C<sub>10</sub>H<sub>8</sub>I<sub>4</sub>N<sub>2</sub>Pd [P2<sub>1</sub>/c] by r²SCAN+rVV10 → volume 17 Å^3/atom
FeSn2V3(PO4)6 [P1] by r²SCAN+U shifted to the HSE06 gap → refractive index n (λ → ∞) 1.92, ε<sub>∞</sub> 3.68, RI at 589 nm 2.32, long-wavelength birefringence 0.090, optical birefringence at 589 nm 0.488, direct absorption edge (α = 1 μm⁻¹) 2.13 eV
Mo<sub>6</sub>W<sub>5</sub>V [Immm] by r²SCAN → shear modulus 137 GPa, Young modulus 355 GPa, Poisson's ratio σ 0.29, crystallographic density D<sub>x</sub> 13.8 g/cm^3, bulk modulus (K) 287 GPa, Ranganathan–Ostoja-Starzewski anisotropy index 0.15
Pt3Sn2Bi [Cmcm] by r²SCAN → Fermi-level density of states 0.39 per eV per atom
Y3RhPd2 [P4/mmm] by r²SCAN → distance between the nearest yttrium and rhodium atoms 2.97 Å, distance between the nearest yttrium and palladium atoms 3.01 Å
ZrS<sub>2</sub>Br<sub>2</sub> [P-1] by r²SCAN+rVV10 → per-atom electron population of the occupied Zr(4d) states 2.7, per-atom electron population of the occupied S(3p) states 4.2, VBM-referenced center of mass of the occupied S 3p partial DOS -3.17 eV, per-atom electron population of the occupied Br(4p) states 5.3, VBM-referenced center of mass of the occupied Br 4p partial DOS -2.57 eV
CsCl-type MgHo by r²SCAN → distance between the nearest holmium and magnesium atoms 3.27 Å
C15H9NO2 [P-1] by r²SCAN+rVV10 → Bader partial charge averaged over C sites 0.19 e, Bader partial charge averaged over H sites 0.07 e, Bader partial charge averaged over O sites -1.13 e, Bader partial charge averaged over N sites -1.26 e
CuPd<sub>3</sub>Mg<sub>2</sub> [P-3m1] by r²SCAN (remark: elastically unstable) → crystallographic density D<sub>x</sub> 8.16 g/cm^3
Ga<sub>3</sub>Co<sub>8</sub>Ti<sub>4</sub>Ge [R-3m] by r²SCAN → mean Bader basin volume V<sub>Bader</sub> of Ti 9.2 Å³, mean Bader basin volume V<sub>Bader</sub> of Co 13.2 Å³, mean Bader basin volume V<sub>Bader</sub> of Ga 13.0 Å³, mean Bader basin volume V<sub>Bader</sub> of Ge 14.7 Å³
Ag<sub>2</sub>Pd<sub>5</sub>Ti [I4/mmm] by r²SCAN → formation energy -0.4 eV/atom
C30H20Cd3N14S12 [P-1] by r²SCAN+rVV10 → Bader partial charge averaged over Cd sites 1.19 e, Bader partial charge averaged over C sites 0.31 e, Bader partial charge averaged over N sites -1.39 e, Bader partial charge averaged over H sites 0.23 e, Bader partial charge averaged over S sites 0.16 e
Li2CoP4O12 [C2/c] by r²SCAN+U → calculated E<sub>gap</sub> 3.9 eV
C<sub>13</sub>H<sub>13</sub>F<sub>2</sub>IN<sub>2</sub> [P-1] by r²SCAN+rVV10 → volume 10 Å^3/atom
Mg2FeRh4Ge [P4/mmm] by r²SCAN → bulk modulus K 179 GPa
Pb<sub>3</sub>Pd<sub>2</sub>RhY<sub>2</sub>Yb [Amm2] by r²SCAN → Yb-5d N(E<sub>F</sub>) per eV per Yb atom 0.52, Yb-4f N(E<sub>F</sub>) per eV per Yb atom 3.47, Y-4d N(E<sub>F</sub>) per eV per Y atom 0.69, Rh-4d N(E<sub>F</sub>) per eV per Rh atom 0.35, Pd-4d N(E<sub>F</sub>) per eV per Pd atom 0.13, Pb-6s N(E<sub>F</sub>) per eV per Pb atom 0.015
MnRh14Ir [P4/mmm] by r²SCAN → absolute local spin moment on Mn including SOC 3.79 μ_B
Mo<sub>6</sub>Nb<sub>2</sub>Ti [P-1] by r²SCAN → Fermi-level density of states 0.60 per eV per atom
Cu2AgAu2Al2 [C2/m] by r²SCAN → ε<sub>2</sub>^inter(3 eV) 11, ε<sub>2</sub>^inter(5 eV) 4.8
C10H20Br2GeS4 [P2/c] by r²SCAN+rVV10 → mean Bader basin volume V<sub>Bader</sub> of Ge 21.0 Å³, mean Bader basin volume V<sub>Bader</sub> of C 8.7 Å³, mean Bader basin volume V<sub>Bader</sub> of H 6.4 Å³, mean Bader basin volume V<sub>Bader</sub> of S 24.5 Å³, mean Bader basin volume V<sub>Bader</sub> of Br 38.5 Å³
C13H15CuN3O5 [Pc] by r²SCAN+rVV10 → C<sub>46</sub> 0.3 GPa
Mn<sub>2</sub>Zn<sub>4</sub>K<sub>2</sub>Si<sub>4</sub>O<sub>15</sub> [Imm2] by r²SCAN+U → per-atom electron population of the occupied K(3p) states 6.0, VBM-referenced center of mass of the occupied K 3p partial DOS -12.90 eV, per-atom electron population of the occupied Zn(3d) states 9.9, VBM-referenced center of mass of the occupied Zn 3d partial DOS -5.73 eV, per-atom electron population of the occupied Mn(3d) states 5.2, VBM-referenced center of mass of the occupied Mn 3d partial DOS -2.12 eV
Co<sub>2</sub>Ge<sub>3</sub> [C2/c] by r²SCAN → mean Bader basin volume V<sub>Bader</sub> of Co 12.2 Å³, mean Bader basin volume V<sub>Bader</sub> of Ge 16.3 Å³
SrAuIn6 [P4/mmm] by r²SCAN → Sr-4d N(E<sub>F</sub>) per eV per Sr atom 0.26, Au-5d N(E<sub>F</sub>) per eV per Au atom 0.062, In-5s N(E<sub>F</sub>) per eV per In atom 0.083, In-5p N(E<sub>F</sub>) per eV per In atom 0.26
TiCu9In2 [R-3m] by r²SCAN → magnetic moment 0.0 μB per atom
Y5Cu4Ag [P4/mmm] by r²SCAN → absorption cross section per unit volume of a small sphere in water from 400 to 700 nm 31 μm²/μm³, absorption cross section per unit volume of a small sphere in water from 700 to 1350 nm 6.4 μm²/μm³
CrMgLiF<sub>6</sub> [P-31c] by r²SCAN+U → fully spin-polarised energy range at the top of the valence band 2.03 eV, fully spin-polarised energy range at the bottom of the conduction band 0.79 eV
AlAu<sub>5</sub>Cu<sub>4</sub> [P4/mmm] by r²SCAN → Cu-3d N(E<sub>F</sub>) per eV per Cu atom 0.11, Au-5d N(E<sub>F</sub>) per eV per Au atom 0.080, Al-3p N(E<sub>F</sub>) per eV per Al atom 0.29
monoclinic Nb<sub>6</sub>C<sub>5</sub> by r²SCAN → Fermi-level density of states 0.36 per eV per atom
Al<sub>3</sub>CuSc<sub>3</sub>Si<sub>2</sub> [P-62m] by r²SCAN → shear modulus 73.6 GPa, Young modulus 179 GPa, Poisson's ratio σ 0.22, crystallographic density D<sub>x</sub> 3.70 g/cm^3, bulk modulus (K) 107 GPa, Ranganathan–Ostoja-Starzewski anisotropy index 0.23
SnZnCu<sub>2</sub>Se<sub>3</sub>S [Cm] by HSE06 → calculated E<sub>gap</sub> 0.7 eV; vs experiment: Cu2ZnSn(S0.25Se0.75)4 (alloy, kesterite, I-4): optical gap 1.1 eV (film, solar cell absorber, S/(S+Se) ratio by EDS, external quantum efficiency)
Ti2NiPtGe2 [Pm] by r²SCAN → distance between the nearest nickel and germanium atoms 2.41 Å, distance between the nearest titanium and nickel atoms 2.41 Å, distance between the nearest titanium and platinum atoms 2.53 Å